Simulation summary

1. Zn₂OS [I-42d, No. 122]: PET-MAD-S 1.6 (machine-learned potential) Voigt–Reuss–Hill shear modulus 37.85 GPa, Young's modulus (Voigt–Reuss–Hill average) 101.8 GPa, elastic modulus C11 133.3 GPa, elastic modulus C12 94.49 GPa, elastic modulus C13 96.27 GPa, elastic modulus C33 140.5 GPa
2. CsGaCdCl6 [P312]: MACE-MPA-0 (machine-learned potential) Voigt–Reuss–Hill shear modulus 6.28 GPa, Young's modulus (Voigt–Reuss–Hill average) 16.49 GPa, elastic modulus C11 32.02 GPa, elastic modulus C12 16.37 GPa, elastic modulus C13 7.54 GPa, elastic modulus C33 16.96 GPa
3. PrPtPdMg [P6₃mc, No. 186]: PET-OMat-S (machine-learned potential) Voigt–Reuss–Hill shear modulus 33.62 GPa, Young's modulus (Voigt–Reuss–Hill average) 89.33 GPa, elastic modulus C11 134.2 GPa, elastic modulus C12 68.46 GPa, elastic modulus C13 64.60 GPa, elastic modulus C33 119.7 GPa
4. Ru2NiSn3 [Cmmm]: PET-OMat-S (machine-learned potential) Voigt–Reuss–Hill shear modulus 70.90 GPa, Young's modulus (Voigt–Reuss–Hill average) 181.2 GPa, ν (Hill average) 0.278, longitudinal sound velocity v_l (polycrystalline) 5.087 km/s, isotropic aggregate V_S 2.820 km/s, θ_D^el 349.6 K
5. Ag₂SnCl₆ [R-3, No. 148]: rev-vdW-DF2 Voigt–Reuss–Hill shear modulus 8.98 GPa, Young's modulus (Voigt–Reuss–Hill average) 23.25 GPa, elastic modulus C11 40.37 GPa, elastic modulus C12 19.79 GPa, elastic modulus C13 8.65 GPa
6. Sc₂Co₃Sn₂ [R3m, No. 160]: PET-OMat-S (machine-learned potential) Voigt–Reuss–Hill shear modulus 60.02 GPa, Young's modulus (Voigt–Reuss–Hill average) 153.8 GPa, elastic modulus C11 197.2 GPa, elastic modulus C12 82.26 GPa, elastic modulus C13 78.12 GPa, elastic modulus C33 181.5 GPa
7. Cs2TlAlCl6 [Fm-3m]: PET-OMAD-S+D3(BJ) (machine-learned potential) Voigt–Reuss–Hill shear modulus 9.61 GPa, Young's modulus (Voigt–Reuss–Hill average) 25.74 GPa, elastic modulus C11 57.77 GPa, elastic modulus C12 11.20 GPa, elastic modulus C44 4.79 GPa, ν (Hill average) 0.340
8. La₄As₂SbBi [P2/m, No. 10]: PET-OMAD-S (machine-learned potential) Voigt–Reuss–Hill shear modulus 21.44 GPa, Young's modulus (Voigt–Reuss–Hill average) 57.05 GPa, ν (Hill average) 0.331, longitudinal sound velocity v_l (polycrystalline) 3.539 km/s, isotropic aggregate V_S 1.780 km/s, θ_D^el 187.6 K
9. Ti5W4 [I4/mmm]: PET-OMAD-S (machine-learned potential) Voigt–Reuss–Hill shear modulus 35.90 GPa, Young's modulus (Voigt–Reuss–Hill average) 99.94 GPa, elastic modulus C11 209.2 GPa, elastic modulus C12 122.5 GPa, elastic modulus C13 125.1 GPa, elastic modulus C33 224.9 GPa
10. Cu2HPTe4 [P1]: SevenNet-0 (machine-learned potential) Voigt–Reuss–Hill shear modulus 7.14 GPa, Young's modulus (Voigt–Reuss–Hill average) 19.82 GPa, ν (Hill average) 0.388, longitudinal sound velocity v_l (polycrystalline) 2.654 km/s, isotropic aggregate V_S 1.134 km/s, θ_D^el 130.4 K
11. K2NiF4-type Ba₂ZrO₄: r²SCAN Voigt–Reuss–Hill shear modulus 59.39 GPa, Young's modulus (Voigt–Reuss–Hill average) 152.3 GPa, elastic modulus C11 228.0 GPa, elastic modulus C12 58.24 GPa, elastic modulus C13 69.97 GPa
12. Co₂Pt₃Ni₂ [R3m, No. 160]: EAM (force field) Voigt–Reuss–Hill shear modulus 61.67 GPa, Young's modulus (Voigt–Reuss–Hill average) 167.8 GPa, elastic modulus C11 298.1 GPa, elastic modulus C12 163.7 GPa, elastic modulus C13 144.3 GPa, elastic modulus C33 305.8 GPa
13. Zr₆FeNi [I4/mmm, No. 139]: MACE-MPA-0 (machine-learned potential) Voigt–Reuss–Hill shear modulus 33.64 GPa, Young's modulus (Voigt–Reuss–Hill average) 91.40 GPa, elastic modulus C11 131.3 GPa, elastic modulus C12 99.07 GPa, elastic modulus C13 89.67 GPa, elastic modulus C33 149.9 GPa
14. MnAlSbS [R3m, No. 160]: PET-OMat-S (machine-learned potential) (remark: not the ground state) Voigt–Reuss–Hill shear modulus 20.75 GPa, Young's modulus (Voigt–Reuss–Hill average) 54.40 GPa, elastic modulus C11 86.25 GPa, elastic modulus C12 36.47 GPa, elastic modulus C13 26.27 GPa, elastic modulus C33 81.82 GPa
15. Y₂CrPt₃Si₄ [P-4m2, No. 115]: SevenNet-l3i5 (machine-learned potential) Voigt–Reuss–Hill shear modulus 36.54 GPa, Young's modulus (Voigt–Reuss–Hill average) 101.1 GPa, elastic modulus C11 192.3 GPa, elastic modulus C12 97.48 GPa, elastic modulus C13 134.7 GPa, elastic modulus C33 190.2 GPa
16. Ti₂PtSiGe [Immm, No. 71]: PET-OMat-S (machine-learned potential) Voigt–Reuss–Hill shear modulus 78.56 GPa, Young's modulus (Voigt–Reuss–Hill average) 200.9 GPa, maximum zone-centre vibrational frequency of the computational cell 465.4 cm⁻¹, E − E(Pmc21 ordering) -5.175 meV atom⁻¹, ν (Hill average) 0.279, longitudinal sound velocity v_l (polycrystalline) 5.517 km/s
17. Cr₅NiSe₈ [P2/m, No. 10]: PET-OMat-S (machine-learned potential) Voigt–Reuss–Hill shear modulus 31.93 GPa, Young's modulus (Voigt–Reuss–Hill average) 81.11 GPa, ν (Hill average) 0.270, longitudinal sound velocity v_l (polycrystalline) 4.157 km/s, isotropic aggregate V_S 2.333 km/s, θ_D^el 288.6 K
18. IrCu₂Al₄ [Cmmm, No. 65]: HSE06 (remark: doubtful: the k-mesh, or the interpolation on it, may be too coarse) Voigt–Reuss–Hill shear modulus 90.29 GPa, Young's modulus (Voigt–Reuss–Hill average) 223.9 GPa
19. LaMgBi₂ [I4/mmm, No. 139]: PBEsol Voigt–Reuss–Hill shear modulus 24.63 GPa, Young's modulus (Voigt–Reuss–Hill average) 62.84 GPa, elastic modulus C11 75.69 GPa, elastic modulus C12 33.58 GPa, elastic modulus C13 34.78 GPa, elastic modulus C33 64.23 GPa
20. FePt9Cu2 [P4/mmm]: EAM (force field) Voigt–Reuss–Hill shear modulus 76.25 GPa, Young's modulus (Voigt–Reuss–Hill average) 208.8 GPa, elastic modulus C11 335.2 GPa, elastic modulus C12 232.5 GPa, elastic modulus C13 232.4 GPa, elastic modulus C33 334.9 GPa
21. YSi₃ [Pm-3m, No. 221]: MACE-MPA-0 (machine-learned potential) Voigt–Reuss–Hill shear modulus 27.29 GPa, Young's modulus (Voigt–Reuss–Hill average) 75.30 GPa, elastic modulus C11 128.3 GPa, elastic modulus C12 92.63 GPa, elastic modulus C44 36.25 GPa, ν (Hill average) 0.380
22. PuRu₂ [P6₃/mmc, No. 194]: MACE-MPA-0 (machine-learned potential) Voigt–Reuss–Hill shear modulus 24.34 GPa, Young's modulus (Voigt–Reuss–Hill average) 69.58 GPa, elastic modulus C11 202.2 GPa, elastic modulus C12 150.7 GPa, elastic modulus C13 140.6 GPa, elastic modulus C33 209.0 GPa
23. CH₄N₂Te [P4/nmm, No. 129]: r2SCAN+D3(BJ) Voigt–Reuss–Hill shear modulus 9.06 GPa, Young's modulus (Voigt–Reuss–Hill average) 23.55 GPa, elastic modulus C11 25.59 GPa, elastic modulus C12 9.65 GPa, elastic modulus C13 16.71 GPa
24. ordered AlP₀.₂As₀.₆Sb₀.₂ [Imm2, No. 44], on the lattice of Ga5PAs3Sb: r²SCAN Voigt–Reuss–Hill shear modulus 43.07 GPa, Young's modulus (Voigt–Reuss–Hill average) 108.8 GPa, ν (Hill average) 0.263, longitudinal sound velocity v_l (polycrystalline) 6.066 km/s, isotropic aggregate V_S 3.439 km/s
25. KCuZnO₂ [C2/m, No. 12]: MACE-MPA-0 (machine-learned potential) Voigt–Reuss–Hill shear modulus 15.87 GPa, Young's modulus (Voigt–Reuss–Hill average) 42.98 GPa, ν (Hill average) 0.354, longitudinal sound velocity v_l (polycrystalline) 4.164 km/s, isotropic aggregate V_S 1.979 km/s, θ_D^el 260.9 K
26. V₆WSi [Pm-3, No. 200]: SevenNet-0 (machine-learned potential) Voigt–Reuss–Hill shear modulus 46.39 GPa, Young's modulus (Voigt–Reuss–Hill average) 129.5 GPa, elastic modulus C11 261.5 GPa, elastic modulus C12 178.8 GPa, elastic modulus C44 50.09 GPa, ν (Hill average) 0.395
27. VCo₃Se₆ [R-3, No. 148]: SevenNet-0 (machine-learned potential) Voigt–Reuss–Hill shear modulus 31.04 GPa, Young's modulus (Voigt–Reuss–Hill average) 80.42 GPa, elastic modulus C11 104.5 GPa, elastic modulus C12 51.02 GPa, elastic modulus C13 45.62 GPa, elastic modulus C33 96.87 GPa
28. chalcopyrite lithium gallium selenide: PET-MAD-S 1.6+D3(BJ) (machine-learned potential) Voigt–Reuss–Hill shear modulus 19.00 GPa, Young's modulus (Voigt–Reuss–Hill average) 49.15 GPa, elastic modulus C11 55.16 GPa, elastic modulus C12 27.08 GPa, elastic modulus C13 34.18 GPa, elastic modulus C33 56.92 GPa
29. Ni₃Fe₂Co₂ [Imm2, No. 44]: MEAM (force field) Voigt–Reuss–Hill shear modulus 54.94 GPa, Young's modulus (Voigt–Reuss–Hill average) 150.5 GPa, ν (Hill average) 0.370, longitudinal sound velocity v_l (polycrystalline) 5.588 km/s, isotropic aggregate V_S 2.539 km/s, θ_D^el 379.9 K
30. CaWF₆ [Fm-3m, No. 225]: PET-OMat-S (machine-learned potential) Voigt–Reuss–Hill shear modulus 21.20 GPa, Young's modulus (Voigt–Reuss–Hill average) 56.62 GPa, elastic modulus C11 144.5 GPa, elastic modulus C12 13.58 GPa, elastic modulus C44 7.55 GPa, ν (Hill average) 0.335
31. In8N3As4Sb [P3m1]: MACE-MPA-0 (machine-learned potential) Voigt–Reuss–Hill shear modulus 17.97 GPa, Young's modulus (Voigt–Reuss–Hill average) 49.08 GPa, elastic modulus C11 83.18 GPa, elastic modulus C12 47.60 GPa, elastic modulus C13 45.77 GPa, elastic modulus C33 106.8 GPa
32. Sc₄CoPt₂Pd [R-3m, No. 166]: MACE-MPA-0 (machine-learned potential) Voigt–Reuss–Hill shear modulus 42.18 GPa, Young's modulus (Voigt–Reuss–Hill average) 113.5 GPa, elastic modulus C11 181.5 GPa, elastic modulus C12 97.83 GPa, elastic modulus C13 87.92 GPa, elastic modulus C33 191.6 GPa